{"formula": "the gas-phase dissociative ionization e⁻ + AlMe2(NEt2) → AlMe2⁺ + NEt2 + 2 e⁻", "xc": "PBE0-D3(BJ)//ωB97X-D3(BJ)", "remark": "not checked against measurements", "thermochemical threshold energy at 0 K [eV]": 10.00}
{"formula": "palladium monosilicide", "sg": "Pnma", "case": "palladium interstitial (Pd_{i})", "xc": "DFT (PBEsol)", "remark": "not checked against measurements", "effective formation energy (stoichiometric crystal at 300 °C) [eV]": 2.03}
{"formula": "unsupported 6-cation-layer (100) slab cleaved from ferroelectric o-HfO2 (Pca21)", "case": "polar axis c, with 1 H2O taken up on each face per 25 Å² cell", "xc": "r2SCAN+rVV10", "remark": "not checked against measurements", "polar displacement in the film's middle as a share of the bulk's (along the bulk's direction) [%]": 94, "polar displacement of the cations relative to the anions in the film's middle (in-plane magnitude) [Å]": 0.271, "polar displacement of the cations relative to the anions in the film's middle (out-of-plane magnitude) [Å]": 0.000}
{"formula": "a free-standing (011) film of 8 cation layers cut from polar orthorhombic (Pca21) Hf0.5Zr0.5O2", "case": "polar axis c, Hf and Zr in alternate planes, at -3% biaxial strain, with 1 × (OH⁻ added on the positive face and H⁺ added on the negative face) per 35 Å² cell", "xc": "r2SCAN on r2SCAN+rVV10 geometries", "remark": "not checked against measurements; rough, as the bare film leaves this phase", "energy change from the bare film (per pair of charges put on the faces, taking up H2O, negative if favorable) [eV]": -0.664}
{"formula": "solid Zn(C8H14NO)2 (C8H14NO has SMILES CCCN=C(C)C=C(C)[O-])", "case": "molecular crystal, space group C2, 2 formula units per primitive cell", "xc": "r2SCAN-D4//rev-vdW-DF2", "remark": "the same calculation in rev-vdW-DF2 missed its lab check on differences between like compounds", "static sublimation energy (no vibrations) [kJ/mol]": 134.6, "sublimation enthalpy at 298 K (estimated as the static energy minus 2RT) [kJ/mol]": 129.6, "D4 dispersion part of the static sublimation energy [kJ/mol]": 78.7}
{"formula": "N in place of one Si atom 4.4 Å below the Si-terminated C54-TiSi2(111) surface", "case": "axes a < b < c, N relaxes off the site", "xc": "rev-vdW-DF2", "remark": "this method missed its lab check on pure metals; the clean surface is partly reconstructed; metastable, as a structure with a displaced host atom lies lower", "substitution energy (N taken from gaseous NH3 minus 3/2 H2, Si returned to solid Si) [eV]": 2.41}
{"formula": "β-carborundum", "case": "silicon-site germanium (GeSi)", "xc": "r2SCAN with HSE06 band edges", "only stable charge [e]": 0.00}
{"formula": "gas-phase reaction AuCl → Au + Cl", "xc": "ωB97M-V//PBE0-D3(BJ)", "remark": "not checked against measurements", "bond dissociation enthalpy at 298 K [kJ/mol]": 290.7, "Gibbs energy of reaction at 298 K and 1 bar [kJ/mol]": 263, "Gibbs energy of reaction at 500 K and 1 bar [kJ/mol]": 243, "Gibbs energy of reaction at 700 K and 1 bar [kJ/mol]": 224}
{"formula": "H2_i molecule in a-In-Ga-Zn-O at an In:Ga:Zn atomic ratio of 2:1:2", "xc": "HISS", "remark": "a learned potential made the glass; not checked against measurements", "standard deviation over sites beside voids of the lowest single-hop barrier (charge 0, from H2 to one H on metal and a hydroxyl) [eV]": 0.07, "standard deviation over sites beside voids of the lowest single-hop barrier (charge 0, H2 moves to another place) [eV]": 0.31}
{"formula": "a-In–Ga–Zn–O with cation ratio In:Ga:Zn = 2:2:1", "case": "O atom (bonded to 3 In at 2.05 to 2.12 Å), defect-free, quenched sample 8", "xc": "HSE06 on r2SCAN geometries", "remark": "such values missed their lab check; a learned potential made the glass", "quadrupole coupling C_Q of ¹⁷O [MHz]": -3.42}
{"formula": "gaseous Ir(CO)(NO)", "case": "name: carbonyl(nitrosyl)iridium", "xc": "ωB97M-V//ωB97X-D3(BJ)", "remark": "not checked against measurements; unsure, as CCSD(T) disagrees; the double hybrid and the other functionals disagree", "adiabatic ionization energy [eV]": 8.38}
{"formula": "indium gallium zinc oxide", "sg": "P2/m", "case": "defect pair of oxygen-site nitrogen and gallium-site aluminum (NO–AlGa), Ga and Zn ordered in rows, charge +2, C1 but nearly Cs symmetry, atom: the defect's N, with 1 O, 1 Al and 2 Zn as neighbours", "xc": "r2SCAN meta-GGA", "remark": "the defect has a further local mode, which wasn't calculated", "on-site force constant (stiffest axis, with all other atoms held) [eV/Å²]": 28.4, "on-site force constant (middle axis, with all other atoms held) [eV/Å²]": 21.6, "on-site force constant (softest axis, with all other atoms held) [eV/Å²]": 7.00}
{"formula": "F-covered Mo(110) at a coverage of 3.6 F atoms/nm², starting from the clean surface", "case": "reaction HF(g) → F(surface) + 1/2 H2(g), 0.84 nm² cell", "xc": "rev-vdW-DF2//r2SCAN+rVV10", "remark": "r2SCAN+rVV10 missed its lab check", "mean reaction energy (from zero up to this coverage) [eV]": -1.37}
{"formula": "wurtzite GaN with Zn on 16.7% of the cation sites and Hf on 16.7% of the cation sites", "case": "(0001) film at -2% biaxial strain, one quasi-random Ga32Zn8Hf8N48 cell", "xc": "r2SCAN+rVV10", "mean Born effective charge of N (perpendicular to c) [e]": -2.71, "mean Born effective charge of N (along c) [e]": -2.87}
{"formula": "loss of Cl⁻ from BCl2(O2CH) on gas-phase electron attachment to leave neutral BCl(O2CH)", "xc": "B2GP-PLYP-D3(BJ)//ωB97X-D3(BJ)", "remark": "not checked against measurements", "thermochemical threshold energy at 0 K [eV]": 0.87}
{"formula": "TiO2 in the amorphous state", "case": "one H2O molecule, at one cell's lowest site, centred 2.39 Å from the nearest atom of the undisturbed glass, closest contact H to O 1.56 Å", "xc": "PBE0-D3(BJ) on r2SCAN+rVV10 geometries", "remark": "not checked against measurements; a learned potential made the glass; for the intact gas, which may also react with the glass", "solution energy (from the free gas, negative if bound) [eV]": -0.69}
{"formula": "adsorbate-free Rh(111)", "case": "C atom (bonded to 2 C and 2 Co) of intact adsorbed dicobalt hexacarbonyl tert-butylacetylene, coverage 1.01 per nm²", "xc": "RPBE ΔSCF on r2SCAN+rVV10 geometries", "remark": "its lab check passed, but had no case like this; at best metastable, as a reacted form is lower", "core-level C 1s binding energy (from the Fermi level, calibrated to one measured line) [eV]": 283.73}
{"formula": "gas-phase reaction SiOClBr⁻ → SiOCl⁻ + Br", "xc": "ωB97M-V//ωB97X-D3(BJ)", "remark": "not checked against measurements", "dissociation energy at 0 K [eV]": 2.18}
{"formula": "amorphous SiO2 with 4.1×10¹⁴ OH/cm²", "case": "reaction O-H* + AsH3 → O-AsH2* + H2, 1.45 nm² cell", "xc": "rev-vdW-DF2//r2SCAN+rVV10", "remark": "not checked against measurements; one patch of a glass that a learned potential made; the slab has a lower form", "reaction energy (from the separated reactants to the adsorbed products) [eV]": 0.15, "reaction energy (from the separated reactants to the separated products) [eV]": 0.23, "desorption energy of the gaseous product [eV]": 0.08}
{"formula": "clean copper (111) surface", "case": "reaction ethanedithiol → HS* + C2H4* + HS* (in which further bonds part too; ethanedithiol = 1,2-ethanedithiol), 0.88 nm² cell, gas at 10 Pa", "xc": "transition-state theory on r2SCAN+rVV10", "remark": "this method missed its lab check on sticking probabilities; with estimated vibrations", "log10 of the prefactor of the reaction from the adsorbed state in s⁻¹ (250 °C)": 13.5, "log10 of the rate constant of the reaction from the adsorbed state in s⁻¹ (250 °C)": 8.2}
{"formula": "gaseous BO", "case": "name: boron monoxide", "xc": "PBE0-D3(BJ)//ωB97X-D3(BJ)", "remark": "this method's mean absolute error is over its lab check's limit", "adiabatic electron affinity [eV]": 2.41}
{"formula": "amorphous WO3 with 4.1 OH per nm² (a model of tungsten's native oxide)", "case": "reaction C2H5O* + H* → EtOH at a full inhibitor layer of ethanol (bound by EtOH + OH* → C2H5O* + H2O; 3.4 per nm²), 1.46 nm² cell", "xc": "r2SCAN+rVV10", "remark": "this method missed its lab check on layers' densities and losses; may be too low, as electrons probably enter the slab's coarsely sampled conduction band; one patch of a glass that a learned potential made", "activation barrier [eV]": 0.28, "reaction energy (to the adsorbed products) [eV]": 0.23, "reaction energy (to the separated products) [eV]": 2.15, "desorption energy of the gaseous product [eV]": 1.92}
{"formula": "formation of SiH3* and SiH2* from SiH3SiH2* on (10-11)-oriented hexagonal MoSi2 with a terminating Si layer", "xc": "RPBE//rev-vdW-DF2", "remark": "not checked against measurements; a bond is so stretched that an adsorbate may be little more than its pieces", "reaction energy (each species adsorbed separately) [eV]": -0.59}
{"formula": "[Cu(C3H3O4)(H2O)2] species in an aqueous medium", "case": "T-shaped, singlet, ligand bound by 1 carboxyl O, protonated at carboxyl O; ligand, in any protonation state: malonate", "xc": "ωB97M-V/SMD//B3LYP-D4 with 12 explicit outer waters", "total intrinsic atomic orbital charge on the outer waters [e]": 0.01}